| Formula | Space group | System | Functional | Remark | Result |
|---|---|---|---|---|---|
| MgInAlO$_{4}$ | Imma | - | r2SCAN+D3(BJ) | - | electron band mass 0.32 m0 |
| CdSnO2 | P4mm | at 3 GPa | rev-vdW-DF2 | - | reciprocal of the direction-averaged inverse hole effective mass 0.590 m0 |
| distrontium iridium tetroxide (Sr$_{2}$IrO$_{4}$) | I4/mmm | under an applied pressure of 1.5 GPa | GGA-PBE | - | density of states within about 0.2 eV of the Fermi energy 0.545 states/eV per atom |
| NbOBrI | - | atomically thin sheet | PBE0@PBE | - | computed band-gap energy 2.31 eV |
| Al$_{6}$PAs$_{5}$ | Cm | - | PET-MAD-S 1.6 (machine-learned potential) | - | cell volume per atom 22.5 A^3/atom |
| CdZnSi$_{2}$O$_{6}$ | R3 | - | HSE06@PBE | - | computed band-gap energy 4.80 eV |
| InB$_{6}$N$_{7}$ | Fmm2 | - | PBE+D3(BJ) | - | enthalpy of formation -0.85 eV atom⁻¹ |
| In$_{2}$GaAs$_{3}$ | P3m1 | - | PW91 | doubtful: it includes the strain energy of another functional's geometry | enthalpy of formation -0.26 eV atom⁻¹ |